Computed values

| crystal | space group | system | method | result |
|---|---|---|---|---|
| Ag2ZnMnO4 | P2/m | - | r2SCAN | magnetic moment per atom 0.0 Bohr magnetons per atom |
| MnScO3 | Cc | start: HSE06 | DFT (HSE06) | HSE06 starting-point band gap for G0W0 1.78 eV |
| K3TaTe5 | P-62m | - | r2SCAN+rVV10 | volumetric mass density 5.21 g/cm³; cohesive energy per atom 3.46 eV per atom; D(EF) 0.294 per eV per atom |
| Cs2CaThO4 | Pnnm | element: Th | PBEsol, harmonic | lowest zone-centre optic phonon wavenumber calculated with PBEsol (negative when imaginary) 36 cm⁻¹; PBEsol wavenumber of the highest mode at q = 0 with no LO-TO correction 516 cm⁻¹; min ωph(q) over cell-doubling q (PBEsol, < 0 if imaginary) 21 cm⁻¹; largest imaginary phonon frequency from PBEsol (shown as negative, 0 if none) 0 cm⁻¹; PBEsol highest phonon frequency ω_max 537 cm⁻¹; PBEsol mean phonon frequency ⟨ω⟩ 211 cm⁻¹ |
| GeAs2Te | R3m | - | r2SCAN+rVV10 | volumetric mass density 5.82 g/cm³; energy relative to competing phases 53 meV/atom; cohesive energy per atom 3.16 eV per atom; D(EF) 0.08 per eV per atom |
| YAg2Ge2 | I4/mmm | - | r2SCAN | E_form -0.4 eV per atom |
| MnPd2F6 | P-31m | element: Pd | r2SCAN+U+V (U and V by linear response) | maximum local magnetic moment (r2SCAN+U+V) 4.26 Bohr magnetons |
| Na3CuSe2 | P4_2/mcm | - | r2SCAN+rVV10 | calculated VBM–CBM gap 1.9 eV |